{"compound": "the gas-phase dissociative ionization e⁻ + GaFI → GaI + F⁺ + 2 e⁻", "method": "PBE0-D3(BJ)//ωB97X-D3(BJ)", "remark": "not checked against measurements", "0 K thermochemical limit for the reaction [eV]": 20.67}
{"compound": "the gas-phase ion-pair formation e⁻ + Ta(NtBu)(NEtMe) → Ta(NEtMe)⁻ + NtBu⁺ (rearranged) + e⁻", "method": "PBE0-D3(BJ)//ωB97X-D3(BJ)", "remark": "not checked against measurements", "0 K thermochemical limit for the reaction [eV]": 11.48}
{"compound": "the gas-phase dissociative electron attachment e⁻ + Mo(PF3) → Mo⁻ + PF3", "method": "B2GP-PLYP-D3(BJ)//ωB97X-D3(BJ)", "remark": "not checked against measurements; a ground state's spin is unsure", "0 K thermochemical limit for the reaction [eV]": -0.30}
{"compound": "gas-phase dissociative ionization e⁻ + Ni(OH)(acac) → Ni(OH)⁺ + acac + 2 e⁻", "system": "acac: acetylacetonato", "method": "PBE0-D3(BJ)//ωB97X-D3(BJ)", "remark": "not checked against measurements", "0 K thermochemical limit for the reaction [eV]": 12.49}
{"compound": "gas-phase DEA reaction LuF3 + e⁻ → LuF2 + F⁻", "method": "r²SCAN-D4//ωB97X-D3(BJ)", "remark": "not checked against measurements", "0 K thermochemical limit for the reaction [eV]": 3.14}
{"compound": "gas-phase dissociative electron attachment e⁻ + SiH2(SMe2) → SiH2⁻ + Me2S", "method": "PBE0-D3(BJ)//ωB97X-D3(BJ)", "remark": "not checked against measurements", "0 K thermochemical limit for the reaction [eV]": 0.07}
{"compound": "Br⁻ formation from gaseous SiHFBr by electron-induced ion-pair dissociation, leaving SiHF⁺", "method": "r²SCAN-D4//ωB97X-D3(BJ)", "remark": "not checked against measurements", "0 K thermochemical limit for the reaction [eV]": 8.96}
{"compound": "V(NH2)3⁻ + NH2 channel of dissociative attachment to V(NH2)4 in the gas phase", "method": "CCSD(T)//ωB97X-D3(BJ)", "remark": "not checked against measurements; some of this molecule's thresholds have a large triples correction", "0 K thermochemical limit for the reaction [eV]": 2.98}
{"compound": "the gas-phase dissociative electron attachment e⁻ + CH2BrI → CHBrI + H⁻", "method": "CCSD(T)//ωB97X-D3(BJ)", "remark": "not checked against measurements", "0 K thermochemical limit for the reaction [eV]": 3.38}
{"compound": "gas-phase electron-impact dissociative ionization e + CF2Cl2 → CF2Cl⁺ + Cl + 2e", "method": "PBE0-D3(BJ)//ωB97X-D3(BJ)", "0 K thermochemical limit for the reaction [eV]": 11.91}
{"compound": "the gas-phase dissociative ionization e⁻ + Al(nPr)Cl → AlCl + nPr⁺ (rearranged) + 2 e⁻", "method": "B2GP-PLYP-D3(BJ)//ωB97X-D3(BJ)", "remark": "not checked against measurements", "0 K thermochemical limit for the reaction [eV]": 8.47}
{"compound": "gas-phase dissociative ionization e⁻ + TaCl3(NEtMe) → TaCl2(NEtMe) + Cl⁺ + 2 e⁻", "method": "ωB97M-V//ωB97X-D3(BJ)", "remark": "not checked against measurements; a ground state's spin is unsure; spin-contaminated", "0 K thermochemical limit for the reaction [eV]": 17.59}
{"compound": "gas-phase dissociative ionization e⁻ + InHMeCl → InHCl⁺ + CH3 + 2 e⁻", "method": "PBE0-D3(BJ)//ωB97X-D3(BJ)", "remark": "not checked against measurements", "0 K thermochemical limit for the reaction [eV]": 10.00}
{"compound": "the gas-phase dissociative electron attachment e⁻ + TeH(OMe) → TeH + OCH3⁻", "method": "PBE0-D3(BJ)//ωB97X-D3(BJ)", "remark": "not checked against measurements", "0 K thermochemical limit for the reaction [eV]": 0.48}
{"compound": "gas-phase ion-pair formation e⁻ + GaH(NEtMe) → GaH⁻ + NEtMe⁺ (rearranged) + e⁻", "method": "CCSD(T)//ωB97X-D3(BJ)", "remark": "not checked against measurements", "0 K thermochemical limit for the reaction [eV]": 6.77}
{"compound": "gas-phase dissociative electron attachment e⁻ + Ti(iPr)(OMe)3 → Ti(iPr)(OMe)2 + OCH3⁻", "method": "PBE0-D3(BJ)//ωB97X-D3(BJ)", "remark": "not checked against measurements", "0 K thermochemical limit for the reaction [eV]": 2.90}